Simulation summary

According to r2SCAN molecular dynamics, the recoil ejection of OH from the surface of chlorinated α-Al2O3(0001), with 5.1 terminal Cl and 5.1 bridging OH per nm² (center-of-mass impulse on OH along the outward normal, with its O atom 2.63 Å below the highest atom and 3 O-Al bonds to the substrate, cell area 1.37 nm², T = 0 K) (remark: not checked against measurements) has an estimated final outward KE of escaped OH following a recoil of 10.66 eV of 0.70 eV and an estimated final outward KE of escaped OH following a recoil of 12.62 eV of 3.35 eV.

According to r2SCAN molecular dynamics, the recoil ejection of OH from the surface of rearranged form of amorphous HfO2 with F, then modified (added HF: 3.3 per nm²) (kick along the outward normal to the group OH as a whole, which has 3 O-Hf bonds to the surface and whose O lies 3.07 Å below the highest atom, 1.19 nm² cell at 0 K) (remark: not checked against measurements; a learned potential made the glass) has an estimated final outward KE of escaped OH following a recoil of 8.114 eV of 0.17 eV and an estimated final outward KE of escaped OH following a recoil of 9.697 eV of 2.14 eV.